DFT results

| Compound | Case | Theory | Remark | Charge state stable throughout the band gap of Si0.75Ge0.25 [e] |
|---|---|---|---|---|
| Si vacancy with added 4 H near the interface of pseudomorphic Si0.75Ge0.25 on Si(001) | in the Si0.75Ge0.25, 3.4 Å away from interface 1 | DFT-HSE06 | one site in one model; shallow levels aren't counted | 0.00 |
| regular Si atom (as a self-trapping site) near the interface of HfO2/SiO2 on Si0.75Ge0.25(001) strained to Si | 2.4 Å into the amorphous SiO2 from interface 4, the lower (001) face of Si0.75Ge0.25 against SiO2, at a site bonded to 4 O | TASK | one site in one model; shallow levels aren't counted | 0.00 |
| V_SiH_2 complex near the SiO2/Si0.75Ge0.25(001) interface with the Si0.75Ge0.25 strained to Si | in the Si0.75Ge0.25, 0.9 Å away from interface 1 | DFT-HSE06 | one site in one model; shallow levels aren't counted; includes a wider rearrangement of the stack | 0.00 |